- the reaction Al(acac)I2* → AlI2* + acac* on Al-terminated θ-CuAl2(001), acac: acetylacetonate: harmonic transition-state theory on RPBE//rev-vdW-DF2 (remark: an adsorbate has partly split; DFT didn't follow the whole path) decadic logarithm of the forward rate coefficient in s⁻¹ at 200 °C 2.0, decadic logarithm of the forward rate coefficient in s⁻¹ at 300 °C 4.0, decadic logarithm of the forward rate coefficient in s⁻¹ at 400 °C 5.4
- OH-terminated α-cristobalite SiO2(101) (single silanols, 4.9 OH/nm²), reaction O-H* + MoO2Cl2 → O-MoO2Cl* + HCl at a full inhibitor layer of (dimethylamino)trimethylsilane (bound by SiMe3(NMe2) + H* → SiC3H9* + C2H7N; 2.5 per nm²), 1.63 nm² of surface per supercell: HSE06-D3(BJ)//r²SCAN+rVV10 (remark: not checked against measurements) ETS − E(separated reactants) 0.50 eV, energy barrier with respect to the adsorbed state 1.04 eV, E(adsorbed products) − E(separated reactants) -0.04 eV, reaction energy from the separated reactants to the separated products -0.09 eV